polar orthorhombic hafnium oxide in #29, Si substitutional on Hf adjacent to a Mg substitutional on Hf (SiHf–MgHf), C1-symmetric defect with net charge -3
functional: r²SCAN
⟨d(Si–O)⟩ over 3 O neighbors of the defect Si: 1.679 Å
total spin moment m_spin: 1 Bohr magnetons